Computed values

We ran PBEsol, harmonic on tetragonal Ta3SnH2 [P42/mmc] (element: H) and found that its one-dimensional root mean square displacement of hydrogen atoms at 298 K (PBEsol) is 0.125 angstrom. When tetragonal Li2CuAl2 [I41/amd] is calculated with GGA-PBEsol, the mass per unit volume is 2.78 g/cm3 and the Fermi-level density of states is 0.39 per eV per atom. When rhombohedral WSi2As2P2 [R3m] is calculated with r2SCAN+rVV10, the ΔEf is -0.21 eV per atom. We ran r²SCAN on D022 TaPd3 and found that its electrical resistivity due to phonon scattering at room temperature in the direction of highest conductivity, calculated with r²SCAN is 8.94 micro-ohm cm, its resistivity ratio of the least conductive to the most conductive direction at the r2SCAN level is 1.38, its phonon contribution to the resistivity at 77 K (Ziman formula, r2SCAN meta-GGA) is 1.64 micro-ohm cm, its r2SCAN relative temperature coefficient of the electron-phonon resistivity, d(ln ρ)/dT, at room temperature is 0.36 % per K, its Drude transport lifetime τtr at room temperature is 23.9 fs and its r2SCAN plasma frequency is 4.56 eV. When hexagonal SrBi [P63/mmc] is calculated with r2SCAN, for the best-conducting or the mean polarisation, the photon energy for an interband contribution of 1 to the imaginary permittivity (light polarized along the best-conducting direction or polarization-averaged) is 1.95 eV and the lowest plasmon energy (best-conducting or mean polarization) is 3.29 eV. When orthorhombic osmium diantimonide [Pnnm] (temperature: 300, grain: 50) is calculated with r²SCAN, the 4-phonon to total scattering rate ratio for heat-carrying modes (phonon BTE, r2SCAN, 300 K) is 6 %, the phonon MFP at 50% of cumulative κL at room temperature from the Boltzmann transport equation with r2SCAN is 62.3 nm and the ratio of polycrystalline to single-crystal lattice thermal conductivity for 50 nm grains at room temperature in r2SCAN is 41 %. We ran QSGW on ZnMoO4·H2O [P-1] and found that its theoretical energy band gap is 7.37 eV. We ran r²SCAN on orthorhombic NaTmHg4Tl2 [Amm2] (remark: 4f moments left out) and found that its total magnetic moment per atom is 0.00 μB per atom. We ran r²SCAN on cubic LiRuAl2 [Fm-3m] and found that its width of the transparency window above the lowest plasmon is 0.00 eV, its spectral bandwidth of optical hyperbolicity is 0.00 eV, its CIELAB chroma C*ab is 3, its lightness in CIE L*a*b* colour space is 83, its CIELAB a* is 1 and its b* is -3. We ran rev-vdW-DF2 on monoclinic Bi2IBr [C2/m] and found that its ΔEf is -0.37 eV per atom. We ran r²SCAN on hexagonal Ni3ZnGa2 [P6/mmm] and found that its ΔEf is -0.29 eV per atom. When monoclinic HfZrSe2S4 [Pm] is calculated with evGW0 from PBE, the minimum direct band gap (evGW0) is 1.68 eV.